BEEF-vdW on rescaled rev-vdW-DF2 geometries gives a single N-for-Mo substitution 1.2 Å deep in the Si-terminated (10-11) slab of hexagonal MoSi2 (nitrogen relaxes away from the ideal site) (remark: the same calculation in rev-vdW-DF2 missed its lab check on pure metals) a ΔE for host + NH3(g) → host with N in place of one Mo + 3/2 H2(g) + Mo(s) of 1.87 eV and a seg. energy (ref. like site at depth 4.6 Å, negative favors this site) of -2.81 eV.

rev-vdW-DF2 gives N in place of one Rh atom 2.2 Å below the stepped Rh(211) surface (N relaxes off the site) (remark: this method missed its lab check on pure metals; metastable, as a structure with a displaced host atom lies lower) a ΔE for host + NH3(g) → host with N in place of one Rh + 3/2 H2(g) + Rh(s) of 1.78 eV and a seg. energy (ref. like site at depth 4.5 Å, negative favors this site) of -1.76 eV.

PBEsol on r2SCAN geometries gives substitutional La on the Ta site in amorphous Ta50Si20N30 (unweighted average over sites) (remark: not checked against measurements; a learned potential made the glass) a ΔE_sub, reference: bulk La, bulk Ta of 0.77 eV.

RPBE on rescaled rev-vdW-DF2 geometries gives Pt in place of one Ir atom 4.4 Å below the Al/Ir-terminated IrAl(110) surface (remark: the same calculation in rev-vdW-DF2 missed its lab check on pure metals) a reaction energy ΔE for host + Pt(s) → Pt-substituted host + Ir(s) of 0.19 eV.